With PBEsol on HSE06 geometries, we obtain for a nearest-neighbor Si_Ge–F_O pair in α-quartz GeO₂ (P3₁21) (charge 0, spin 1/2, about C1 symmetry, nucleus: Ge with 3 O at 1.77 to 1.78 Å, with the most spin) (remark: this charge is never the stable one) a ⁷³Ge quadrupolar coupling constant of -13.8 MHz and a N↑ − N↓ in the atom's Voronoi cell of 0.434 electrons.